Calculated properties

compound & symmetry & expt. & method & remark & result \\
\hline
titanium sulfide (TiS2) & #194 & TiS2 (hexagonal, P-3m1): formation enthalpy -407.1 kJ/mol (298 K) & PET-OMAD-S (machine-learned potential) & doubtful: it includes the strain energy of another functional's geometry & ΔHf -1.21 eV per atom \\
lanthanum bismuth telluride (La4Bi3Te) & #47 & - & rVV10 & doubtful: it includes the strain energy of another functional's geometry & energy relative to the ordered I4/mmm structure 2.346 meV/atom \\